First-principles data

At the WC level, the (11-20) surface of MgPb2S2Se (P3m1) (10.1 Å film) shows an ionization potential of 4.61 eV.
At the optB88-vdW level, a (001) film of sodium antimony disulfide (~11 Å thick) shows an ionization potential of 4.71 eV.
According to r2SCAN+D3(BJ)+SOC, a (10-10) slab of trigonal Cs2KI3 (P-3m1, no. 164) (13.6-Å-thick slab) has an ionization potential of 5.31 eV.
At the PBEsol+D3(BJ) level, a sheet of monoclinic ordered Sb2SSe0.5Te1.5 (Cm, no. 8) (1 ML) (remark: doubtful) shows an ionization potential of 6.00 eV.
At the HISS level, a (100) slab of orthorhombic Rb2PdN2O4Cl2 (Cmce, no. 64) (7.6-Å-thick slab) shows an ionization potential of 6.99 eV.
At the DFT-r2SCAN level, the (001) surface of ScAgSe2 (P212121) (6.5 Å film) shows an ionization potential of 6.32 eV.
According to DFT-PBEsol, a (010) slab of orthorhombic ordered PbS0.4Se0.2Te0.4 (Imm2, no. 44) (12.4-Å-thick slab) has an ionization potential of 4.49 eV.
At the DFT-PBEsol level, a (110) slab of monoclinic NaLiZnSe2 (C2/m, no. 12) (3.8-Å-thick slab) shows an ionization potential of 5.24 eV.
At the r2SCAN+rVV10 level, the (11-20) surface of CsAcS2 (R-3m) (4.4 Å film) shows an ionization potential of 4.54 eV.
At the DFT-PBEsol level, a (0001) slab of trigonal Cs2ThI6 (P-3m1, no. 164) (13.7-Å-thick slab) shows an ionization potential of 5.85 eV.
According to DFT-r2SCAN, the (010) surface of Y3Sc2InN6 (Cmmm) (14.2 Å film) has an ionization potential of 3.47 eV.
At the DFT-HSE06 level, a (11-20) slab of rhombohedral potassium hexafluoroarsenate (R-3m, no. 166) (11.2-Å-thick slab) shows an ionization potential of 11.24 eV.
According to HSEsol+SOC, the (11-20) surface of Cd2In2O5 (R3m) (7.1 Å film) has an ionization potential of 6.58 eV.
According to TM, a (010) slab of monoclinic Cu2HgIn2S5 (Cm, no. 8) (7.9-Å-thick slab) has an ionization potential of 5.06 eV.
At the rMS-RPBEl level, a (100) slab of tetragonal ordered SrS0.2Se0.8 (I4/mmm, no. 139) (8.7-Å-thick slab) shows an ionization potential of 4.04 eV.
At the DFT-HSE06 level, a (100) film of ordered Mg0.25Zn0.75O (~11 Å thick) shows an ionization potential of 5.63 eV.
According to DFT-HSE06, a (010) slab of triclinic Ba2Se3 (P-1, no. 2) (14.7-Å-thick slab) has an ionization potential of 3.97 eV.
According to HSE06+D3, a sheet of monoclinic ScClI2 (C2/m, no. 12) (N = 2 layers) has an ionization potential of 7.04 eV.
At the optB86b-vdW level, the (010) surface of SnGe2SeTe2 (Cm) (8.4 Å film) shows an ionization potential of 4.63 eV.
At the HSE12s level, the (100) surface of Ca3N2 (C2/m) (19.4 Å film) shows an ionization potential of 2.84 eV.
According to HSEsol, a (001) slab of monoclinic indium tantalate (C2/m, no. 12) (19.9-Å-thick slab) has an ionization potential of 9.35 eV.
At the vdW-DF-cx level, a (010) slab of orthorhombic cadmium stannate (Pbam, no. 55) (9.9-Å-thick slab) shows an ionization potential of 5.90 eV.
According to BEEF-vdW, a sheet of DySI (Pmmn) (1 layer) (remark: not the ground state) has an ionization potential of 6.66 eV.
At the optPBE-vdW level, a sheet of copper germanate shows an ionization potential of 6.57 eV.
At the DFT-PBEsol level, a (11-20) slab of rhombohedral ordered PbSe0.4Te0.6 (R-3m, no. 166) (6.7-Å-thick slab) shows an ionization potential of 4.45 eV.
At the DFT-HSE06 level, the (110) surface of SrPbSe2 (P4/mmm) (12.3 Å film) shows an ionization potential of 4.50 eV.
At the r2SCAN+rVV10 level, the (100) surface of In4AlAs5 (I-4) (9.5 Å film) shows an ionization potential of 4.84 eV.
At the DFT-HSE06 level, the (100) surface of In2AlN3 (I-4m2) (5.1 Å film) shows an ionization potential of 5.56 eV.
According to DFT-PBEsol, a (010) slab of monoclinic silver antimony sulfide (P2/c, no. 13) (11.4-Å-thick slab) has an ionization potential of 4.32 eV.
According to DFT (LDA), a (11-20) slab of rhombohedral Sr2AsCl (R-3m, no. 166) (6.7-Å-thick slab) has an ionization potential of 3.03 eV.
According to rev-vdW-DF2, a (11-20) slab of hexagonal yttrium fluoroselenide (P6_3/mmc, no. 194) (7.9-Å-thick slab) has an ionization potential of 5.80 eV.
At the DFT-HSE06 level, a (010) slab of monoclinic KGeF2Cl (P2_1/m, no. 11) (11.7-Å-thick slab) shows an ionization potential of 6.77 eV.